Formula	Symmetry	Case	Theory	Quadrupole coupling eQVzz/h of ⁹¹Zr [MHz]	Field-gradient asymmetry η	Net spin on the atom (in its Voronoi cell) [electrons]	Net d spin on the atom (in its PAW sphere) [electrons]
monoclinic ZrO2	P21/c	Ga on Zr's site next to N on O's site, charge +3, spin 1/2, on the O site with 3 Zr at a mean 2.09 Å, about C1 symmetry, nucleus: Zr with 6 O at 2.00 to 2.29 Å and 1 N at 2.79 Å, 2.79 Å from the atom with the most spin	HSE06 hybrid DFT	57.7	0.32	0.015	0.009